DFT results

| Formula | Symmetry | Method | Remark | Energy relative to the composition-weighted average of MgGeAs2 and MgGeSb2 in their I-42d forms [meV/atom] |
|---|---|---|---|---|
| MgGeSbAs | I212121 | LAK | doubtful: it includes the strain energy of another functional's geometry | 29.71 |